Calculated properties

Calculations on NdCrOSeS in C2/m, monoclinic (temperature: 300) with DFT-HSE06 yield a 4-phonon scattering normalised by total scattering for heat-transporting modes at 300 K (phonon Boltzmann equation, HSE06 hybrid DFT) of 5.0 %, a κ-weighted median phonon MFP (HSE06, BTE, 300 K) of 39.3 nm and a relative increase in HSE06 κ$_{ph}$ at T = 300 K with all elements monoisotopic of 3.8 %.